## Lu2 Se1 Si1 in P4/mmm
DFT-r2SCAN results
in-plane ρ_0 × λ (⊥ c): 35.60 10⁻¹⁶ Ω m²
product of resistivity and electron mean free path along the c direction: 38.39 10⁻¹⁶ Ω m²

## Au1 La2 in P-3m1
DFT-PBEsol results
in-plane ρ_0 × λ (⊥ c): 17.45 10⁻¹⁶ Ω m²
product of resistivity and electron mean free path along the c direction: 12.28 10⁻¹⁶ Ω m²
ν (Hill average): 0.320
longitudinal sound velocity v_l (polycrystalline): 2.409 km s⁻¹
polycrystalline transverse sound velocity: 1.239 km s⁻¹
θ_D from the mean sound velocity: 132.0 K

## Hf1 Sc1 Zr2 in P4/mmm
DFT-r2SCAN results
in-plane ρ_0 × λ (⊥ c): 8.320 10⁻¹⁶ Ω m²
product of resistivity and electron mean free path along the c direction: 9.465 10⁻¹⁶ Ω m²

## Pt in Fm-3m, +2% uniaxial strain along [111]
WC results
in-plane ρ_0 × λ (⊥ c): 3.402 10⁻¹⁶ Ω m²
product of resistivity and electron mean free path along the c direction: 3.789 10⁻¹⁶ Ω m²

## Y2PdGa in P4/mmm
DFT-r2SCAN results
in-plane ρ_0 × λ (⊥ c): 15.84 10⁻¹⁶ Ω m²
product of resistivity and electron mean free path along the c direction: 20.79 10⁻¹⁶ Ω m²

## MoPt5 in P-62m
DFT-PBEsol results
in-plane ρ_0 × λ (⊥ c): 8.047 10⁻¹⁶ Ω m²
ν (Hill average): 0.381
longitudinal sound velocity v_l (polycrystalline): 4.494 km s⁻¹
polycrystalline transverse sound velocity: 1.972 km s⁻¹
θ_D from the mean sound velocity: 268.7 K

## TiAl3-type TaPd3
DFT-r2SCAN results
in-plane ρ_0 × λ (⊥ c): 13.92 10⁻¹⁶ Ω m²
product of resistivity and electron mean free path along the c direction: 17.93 10⁻¹⁶ Ω m²

## Cu2 Pd3 V1 in P4/mmm
DFT-PBEsol results
in-plane ρ_0 × λ (⊥ c): 6.854 10⁻¹⁶ Ω m²
product of resistivity and electron mean free path along the c direction: 12.94 10⁻¹⁶ Ω m²
ν (Hill average): 0.336
longitudinal sound velocity v_l (polycrystalline): 5.290 km s⁻¹
polycrystalline transverse sound velocity: 2.631 km s⁻¹
θ_D from the mean sound velocity: 371.6 K

## Au2 Cu1 in I4/mmm
BEEF-vdW results
in-plane ρ_0 × λ (⊥ c): 8.333 10⁻¹⁶ Ω m²
product of resistivity and electron mean free path along the c direction: 9.275 10⁻¹⁶ Ω m²

## C1 Nb1 V1 in R3m
SOGGA results
in-plane ρ_0 × λ (⊥ c): 10.33 10⁻¹⁶ Ω m²
product of resistivity and electron mean free path along the c direction: 9.282 10⁻¹⁶ Ω m²

## As1 Ca1 Ge1 Ru2 in I4mm
DFT-PBEsol results
in-plane ρ_0 × λ (⊥ c): 19.22 10⁻¹⁶ Ω m²
product of resistivity and electron mean free path along the c direction: 11.78 10⁻¹⁶ Ω m²
ν (Hill average): 0.281
longitudinal sound velocity v_l (polycrystalline): 5.251 km s⁻¹
polycrystalline transverse sound velocity: 2.897 km s⁻¹
θ_D from the mean sound velocity: 369.2 K

## C1 Ga2 Ru2 Y1 in P4/mmm
DFT-PBEsol results
in-plane ρ_0 × λ (⊥ c): 12.87 10⁻¹⁶ Ω m²
product of resistivity and electron mean free path along the c direction: 12.30 10⁻¹⁶ Ω m²
ν (Hill average): 0.268
longitudinal sound velocity v_l (polycrystalline): 6.135 km s⁻¹
polycrystalline transverse sound velocity: 3.452 km s⁻¹
θ_D from the mean sound velocity: 464.0 K